According to r²SCAN, a Li–Si defect pair (LiZn–SiZn) in OZn (charge +1, atom: Li with 4 O at 1.92 to 2.22 Å, part of the defect) has a Bader charge of Li (ground state) of 0.86 e.

At the HSE level, the N-for-O substitution in amorphous Ga-Zn oxide with 5 Ga to every 1 Zn (at an O site with original Ga–O bond lengths of 1.82, 1.84 and 1.95 Å) (remark: a learned potential made the glass; not checked against measurements, and a related check on crystals missed; the RPA puts such levels lower in energy; one site in one model; may include the glass's own relaxation; includes a lasting rearrangement of the glass) shows a transition level below conduction band (+1/-1) of 0.78 eV.

At the PBEsol ΔSCF on r2SCAN geometries level, a vacancy of Mo next to a vacancy of S in 2H-MoS2 (P63/mmc) (2H polytype, at the measured lattice, charge 0, atom: S with 2 Mo at 2.35 to 2.36 Å, 2.5 Å from the defect) (remark: such values missed their lab check, which had only other elements) shows a core-level S 2p binding-energy shift (relative to the perfect crystal) of -1.08 eV.

At the rev-vdW-DF2 level, Ru adatom on free-standing monolayer h-BN (remark: the conduction band edge is a weakly bound state; such values missed their lab check) shows a transition level below conduction band (+1/0) of 4.18 eV and a transition level below conduction band (0/-1) of 0.52 eV.

According to DD-PBE0 on HSE06 geometries, the O vacancy (VO) in sinoite (N2OSi2) (charge +1, spin 1/2, about Cs symmetry, nucleus: O with 2 Si at 1.62 to 1.63 Å, 3.68 Å from the atom with the most spin, mean of 2 alike) (remark: this charge is never the stable one) has an isotropic ¹⁷O hyperfine coupling a of -2.97 MHz, an axial ¹⁷O hyperfine coupling b (A∥ = a + 2b) of -0.39 MHz, a quadrupole coupling eQVzz/h of ¹⁷O of -5.44 MHz and a net spin on the atom (in its Voronoi cell) of 0.002 electrons.

According to r2SCAN with semicore states, an O atom (bonded to 3 In and 1 Zn at 2.02 to 2.26 Å) in amorphous In-Zn oxide (In:Zn = 2:1) (defect-free, quenched sample 2) (remark: such values missed their lab check; a learned potential made the glass) has a quadrupole coupling C_Q of ¹⁷O of 2.85 MHz.

At the B2GP-PLYP-D3(BJ)//ωB97X-D3(BJ) level, vapor-phase Bi(OH)2 splitting into neutral Bi(OH) and OH fragments (remark: not checked against measurements) shows a bond dissociation energy at 0 K of 2.72 eV.

At the CCSD(T)//ωB97X-D3(BJ) level, the gas-phase insertion reaction of SiCl2 with RhCl3 giving Rh(SiCl3)Cl2 (remark: the same calculation in ωB97M-V missed its lab check on transition metals' reaction enthalpies; a ground state's spin is unsure) shows a reaction enthalpy at 298 K of -319.6 kJ/mol.

According to HSE06+rVV10 on r2SCAN+rVV10 geometries, one Mo atom on free-standing monolayer 1H-MoS2 with one S vacancy in the upper face, at 4% biaxial tension (remark: not checked against measurements; the top is a crossing of two electronic states; a lower path may be missing; a trap on the path costs more to leave; leaving the opening costs more) has a barrier to pass through the sheet from where it lands (from above) of 1.41 eV and a barrier to pass through the sheet from where it lands (from below) of 1.74 eV.

At the r2SCAN-D4//ωB97X-D3(BJ) level, the Se⁺ + Br + 2e⁻ channel of gas-phase SeBr electron ionization (remark: not checked against measurements) shows a thermochemical threshold energy at 0 K of 12.28 eV.

According to transition-state theory on rev-vdW-DF2//r2SCAN+rVV10, the reaction BH2* → BH* + H* (decomposition of an adsorbed fragment; the group's H moves to a surface Si atom that is three or more bonds from its site, and its B atom bonds to a surface Si atom that is two bonds from its site) at the two atoms of one dimer (Si-BH2 and Si-H) on otherwise clean Si(001) surface in its 2×1 reconstruction under −3.0% in-plane strain (A = 2.22 nm² per surface cell) (remark: r2SCAN+rVV10 missed its lab check on barriers; a state with two lone dangling bonds may have a lower, spin-polarized form; the surface rearranged as it relaxed) has a log10 of the rate constant of crossing the barrier in s⁻¹ (400 °C) of 1.9, a log10 of the rate constant of crossing the barrier in s⁻¹ (600 °C) of 4.6, a log10 of the rate constant of crossing the barrier in s⁻¹ (800 °C) of 6.3 and a log10 of the rate constant of crossing the barrier in s⁻¹ (1000 °C) of 7.5.

At the r²SCAN level, an O atom (bonded to 3 Hf at 1.99 to 2.15 Å; 4.1 Å into the amorphous HfO2 from the electrode's outer plane) in a stack of amorphous HfO2 layer between (001)-oriented TiN electrodes with an additional 5.2 oxygen atoms per square nanometre (remark: one small model of the interface; the stack has a lower, rebuilt form) shows a Bader charge of O (ground state) of -1.29 e and a gain of electrons on the atom with a core hole (in the bands within about 1 eV of the Fermi level) of 0.00.

According to HSE06 on r2SCAN geometries, an In atom (neighbours O at 2.09, 2.11, 2.12, 2.13 and 2.32 Å; nearest metal Zn at 2.97 Å; 2.2 Å from the defect) at an O vacancy (charge +1; the missing O was bonded to 2 In, 1 Ga and 1 Zn; nearest metals Ga at 2.1 Å, In at 2.2 Å, In at 2.5 Å, Zn at 2.5 Å and In at 3.5 Å) in In-Ga-Zn oxide (amorphous, 5:1:3 metal atomic ratio) (remark: not checked against measurements; a learned potential made the glass; the structure isn't a minimum in HSE06; it may ionize in a larger cell; this method's Ga and In couplings were 30 to 70% too small in two measured radicals; the isotropic part lacks core polarization; this form is never the stable one in HSE06) has an isotropic ¹¹⁵In hyperfine coupling of 442 MHz, a principal ¹¹⁵In hyperfine value (smallest in size) of 418 MHz, a principal ¹¹⁵In hyperfine value (middle in size) of 421 MHz and a principal ¹¹⁵In hyperfine value (largest in size) of 486 MHz.

According to HSE06 on r2SCAN+rVV10 geometries, substitutional aluminum at the Hf site in the 180° polarization domain wall lying on (100) in Pca2_1 Hf0.5Zr0.5O2 (with the tetragonal pattern reversed and the polar layers in register, cations ordered in planes that alternate along c, charge -1, defect at (0, 0, 0) of the non-polar parent's cell, one defect per 51 Å² of wall) (remark: not checked against measurements; uncorrected for its images' field, which can attract the wall) has a size of its energy difference between the two domains of 0.002 eV.

At the CCSD(T)//ωB97X-D3(BJ) level, the gas-phase dissociative ionization e⁻ + GaMe(OMe)2 → GaMe(OMe) + OCH3⁺ (rearranged) + 2 e⁻ (remark: not checked against measurements) shows a thermochemical threshold energy at 0 K of 11.15 eV.

According to transition-state theory on r2SCAN+rVV10, the reaction Hf(NO3)4 → HfN4O12* (with its ring open) at a full inhibitor layer of aniline (bound by aniline → C6H6N* + ½ H2; 1.9 per nm²) on bare Ru(0001) surface (cell footprint 1.57 nm², gas pressure set to 10 Pa) (remark: not checked against measurements; from a constrained structure, not a true saddle; with estimated vibrations) has a log10 of the net rate per site in s⁻¹, ignoring competing reactions (150 °C) of 4.1, a log10 of the net rate per site in s⁻¹, ignoring competing reactions (250 °C) of 4.0 and a log10 of the net rate per site in s⁻¹, ignoring competing reactions (350 °C) of 4.0.

According to PBEsol on r2SCAN+rVV10 geometries, ferroelectric t-PbTiO3(001) (P4mm) between (001)-oriented platinum plates with no voltage across them (17 cation planes thick, ending in PbO, fcc Pt strained to fit the film, abrupt single-domain model, with La in place of all the outermost cations at its top interface) (remark: not checked against measurements; carriers spilled into the film in r2SCAN+rVV10, so barriers and fields reflect a pinned band edge, not the interface; a band edge is near the Fermi level in r2SCAN+rVV10, so carriers may spill into the film) has a difference between the polarities in the two interfaces' mean electron barrier (polarized up minus down) of -0.88 eV.

At the LDA level, antipolar o-Hf0.5Zr0.5O2 (Pbca) with Si substituted at 6.25% of the cation sites (in-plane cell vectors of the polar phase's (001) plane scaled by 0% biaxial strain, own orientation of lowest energy, one special quasi-random Hf15Zr15Si2O64 cell) (remark: not checked against measurements; the monoclinic phase is strongly distorted) shows an energy relative to the monoclinic film of 39.3 meV per formula unit.

At the r2SCAN+rVV10 level, the band of the O-H stretch of OH bonded to two Al (mixed with the O-H stretch of weakly hydrogen-bonded OH bonded to two Al; one mode per cell) at the reacting site after the step O-H* + SiH2Cl2 → O-SiH2Cl* + HCl on hydroxylated (0001) surface of α-Al2O3 at a bridging OH coverage of 15.3 nm⁻² (in-plane cell area of 1.4 nm²) (remark: not checked against measurements; the product may have lower forms) shows an infrared intensity (per cell, field normal to the surface) of 0.2 km/mol.

At the r2SCAN on HSE06 geometries level, an Al–vacancy defect pair (AlHf–VO) in HfO4Zr (Pc) (polar orthorhombic phase, Hf and Zr in alternate (001) planes, charge 0, spin 1/2, on the O site with 2 Hf and 2 Zr at a mean 2.19 Å, about C1 symmetry, nucleus: Zr with 6 O at 2.03 to 2.26 Å, 3.52 Å from the atom with the most spin) shows a net spin on the atom (in its Voronoi cell) of 0.238 electrons.

According to PBEsol + dilute-defect thermodynamics, Ta vacancy in Al3Ta (I4/mmm) (D022 structure) (remark: the same calculation in r2SCAN missed its lab check on diffusion in compounds) has an effective (Arrhenius) formation energy at 300 °C (stoichiometric crystal) of 1.29 eV, an effective (Arrhenius) formation energy at 300 °C (0.2 at.% excess Al) of 0.00 eV and an effective (Arrhenius) formation energy at 300 °C (0.2 at.% excess Ta) of 2.26 eV.

According to rev-vdW-DF2//r2SCAN+rVV10, isopropoxodimethylaluminium adsorbed on pristine TiN(100) (A = 1.16 nm² per cell) (remark: not checked against measurements) has a molecular adsorption energy (negative if bound) of -2.44 eV.

According to rev-vdW-DF2, atomic F adsorbed on bare cubic TaN(100), distorted (0.65 adsorbates per nm²) (remark: the same calculation in r2SCAN+rVV10 missed its lab check; distant slab atoms move, so it may depend on the cell's size; the thin slab distorts; the surface is metastable, as it has a lower form) has an adsorption energy (negative if bound) of -5.93 eV and an adsorption energy (against half a free F2 molecule) of -4.75 eV.

At the ωB97M-V//ωB97X-D3(BJ) level, gaseous OsI2 (name: osmium diiodide) shows a Os 5d share of the extra electron's orbital in the relaxed anion of 100 % and a root-mean-square radius of the extra electron's orbital in the relaxed anion of 1.1 Å.

According to ωB97M-V//ωB97X-D3(BJ), the gas-phase dissociation TaF4(NH2)⁻ → TaF3(NH2)⁻ + F (remark: not checked against measurements) has a dissociation energy at 0 K of 5.55 eV.

According to r2SCAN+rVV10, the reaction O-[C4H12NSi]* + TiCl4 → O-TiCl3* + [C4H12NSi]Cl at a full inhibitor layer of bis(dimethylamino)dimethylsilane (bound by SiMe2(NMe2)2 + H* → SiC4H12N* + C2H7N; 2.1 per nm²) on a-SiO2 slab with 4.1 surface OH per nm² (A = 1.45 nm² per cell) (remark: one patch of a glass that a learned potential made; the slab has a lower form) has a Bader charge of the reacting O atom at the transition state of -1.62 e, a Bader charge of the reacting Si atom at the transition state of 3.00 e, a Bader charge of the reacting Ti atom at the transition state of 2.10 e and a Bader charge of the reacting Cl atom at the transition state of -0.68 e.

At the a collision-limit estimate on CCSD(T)//PBE0-D3(BJ) with Lindemann falloff level, the gas-phase reaction Al(CH3CH(CH3)O)I2 → Al(CH3CHO)I2 + CH3 (remark: not checked against measurements) shows a log10 of an upper bound on the rate constant in s⁻¹ (300 °C, in 100 Pa of N2) of -14.2.

At the r2SCAN on r2SCAN+rVV10 geometries level, intact adsorbed TiCl4 on pristine RuAl(110) (adsorbate coverage of 1.00 per nm²) (remark: partly dissociated, with a bond stretched by over 18%; at best metastable, as a reacted form is lower) shows a work function with the adsorbate of 4.98 eV.

At the r²SCAN level, a Ga atom (bonded to 4 O at 1.83 to 1.92 Å) in amorphous In-Ga-Zn oxide (In:Ga:Zn = 2:1:2) (defect-free, quenched sample 4) (remark: such values missed their lab check; a learned potential made the glass) shows a quadrupole coupling C_Q of ⁷¹Ga of 12.4 MHz and a field-gradient asymmetry η of 0.78.

At the scalar-relativistic ωB97M-V level, an isolated Se⁰–Cs⁰ atom pair (lowest-lying state found, central collision (b = 0), energy in the centre-of-mass frame) (remark: not checked against measurements) shows a distance of closest approach (at 1000 eV) of 0.683 Å and a distance of closest approach (at 3000 eV) of 0.4794 Å.

According to HSE06 on r2SCAN geometries, an O atom (bonded to 3 In and 1 Zn at 2.00 to 2.23 Å) in In-Ga-Zn oxide (amorphous, 2:3:1 metal atomic ratio) (quenched structure 1, no defects) (remark: such values missed their lab check; a learned potential made the glass) has a quadrupole coupling C_Q of ¹⁷O of 2.64 MHz.

According to r2SCAN ΔSCF on r2SCAN+rVV10 geometries, a surface In atom (bonded to 4 O, and to Cl of the adsorbate; 1.1 Å below the adsorbate-free surface's top heavy atom) beside intact adsorbed ZnCl2 on pristine surface of amorphous InGaZnO4 (adsorbate coverage of 0.86 per nm²) (remark: its lab check passed, but had no case like this; one small patch, and a learned potential made the glass; its calibration, in a metal, may not carry over) has a core-level In 3d5/2 binding energy (from the vacuum level of the adsorbate-free surface, calibrated to one measured line) of 450.53 eV.